{"compound": "Hf3N4 (trihafnium tetranitride)", "space_group": "#62", "system": "neutral V_N", "method": "r2SCAN", "change in total cell magnetization due to one vacancy [Bohr magnetons]": 0.00}
{"compound": "TlMg5Cd2InSe8", "space_group": "#10", "system": "neutral V_Cd", "method": "r2SCAN", "change in total cell magnetization due to one vacancy [Bohr magnetons]": 0.00}